Cu2ZnHfS4 (I-42m) by PBEsol+U → average volume per atom 19 Å^3/atom
La4SnSe2S (I4/mmm) by DFT-PBEsol → average volume per atom 28 Å^3/atom
Mo4AlGeC2 (P-6m2) by DFT-PBEsol → average volume per atom 13 Å^3/atom
AlNiCu2 (Pmm2) by PET-OMat-S (machine-learned potential) → average volume per atom 12 Å^3/atom